Calculated properties

Q: What does harmonic transition-state theory on r2SCAN+rVV10//rev-vdW-DF2 give for the reaction Al(C2H5)3* + CuI* → Al(C2H5)3I* + Cu* on the Al-terminated θ-CuAl2(001) surface (remark: the same calculation in rev-vdW-DF2 missed its lab check on barriers; the surface itself rearranges; further bonds break past the saddle)?
A: The log10 of the forward rate constant in s⁻¹ (200 °C, per site at unit coverages) is 7.6, the log10 of the forward rate constant in s⁻¹ (300 °C, per site at unit coverages) is 8.3, the log10 of the forward rate constant in s⁻¹ (400 °C, per site at unit coverages) is 8.8 and the log10 of the backward rate constant in s⁻¹ (300 °C, per site at unit coverages) is 11.2.

Task: estimate the harmonic transition-state theory on rev-vdW-DF2 result for the reaction Al(CH3)3Cl* → Al(CH3)3* + Cl* on W(110) (remark: this method missed its lab check on barriers; a bond is so stretched that an adsorbate may be little more than its pieces; the barrier may be far too high, as the path may not begin at the reactant's lowest pose; further bonds break past the saddle).
Answer: log10 of the forward rate constant in s⁻¹ (200 °C) -1.3, log10 of the forward rate constant in s⁻¹ (300 °C) 1.4 and log10 of the forward rate constant in s⁻¹ (400 °C) 3.4